| Formula | Case | Theory | Remark | ³³S principal hyperfine coupling constant of smallest magnitude [MHz] | ³³S principal hyperfine coupling constant of intermediate magnitude [MHz] | Sulfur-33 hyperfine interaction principal value of greatest magnitude [MHz] |
|---|---|---|---|---|---|---|
| diamond-cubic Ge | Si_Ge-S_Ge associate, at the measured lattice, charge +1, spin 1/2, about Cs symmetry, nucleus: S with 1 Si at 2.26 Å and 2 Ge at 2.45 Å, part of the defect, 2.97 Å from the atom with the most spin | hybrid DFT (HSE06) | the isotropic part lacks core polarization | 98.2 | 98.5 | 121 |